First-principles data

amorphous In-Ga oxide (In:Ga = 3:1), O atom (bonded to 2 In and 1 Ga at 1.84 to 2.25 Å), defect-free, quenched sample 6 | LAK on r²SCAN geometries (remark: such values missed their lab check; a learned potential made the glass) | ¹⁷O quadrupole coupling C_Q (eQV_zz/h) 3.99 MHz
Co_i in amorphous As2Se3, charge state 0, averaged over the lowest-energy site in each cell | HSE06 on r²SCAN geometries (remark: not checked against measurements; a learned potential made the glass; the guest binds to a flaw of the glass in some cells; this method may prefer other sites) | solution energy relative to a free Co atom -3.86 eV
perovskite SrTiO3 with 5 Sn for Ti in 8 formula units, one quasi-random cell, stress-free, space group P1, pseudocubic axes a ≤ b ≤ c | LDA (remark: the same calculation in r2SCAN+rVV10 missed its lab check; the cell is polar, so this may be a frozen ferroelectric's response; omits the quantum motion that keeps real SrTiO3 non-polar) | ratio of the soft-mode dielectric strength to the ionic permittivity along a 0.12
hafnium(IV) carbide (HfC) [Fm-3m], osmium diffusion via vacancies, substitutional on the C site, paired with V_C | RPBE on r²SCAN geometries (remark: not checked against measurements; activation energies built on it missed their lab check) | Em (3D) 2.49 eV | maximum saddle-point energy of the dopant-moving jumps, with the lowest dopant–vacancy pair as zero 0.57 eV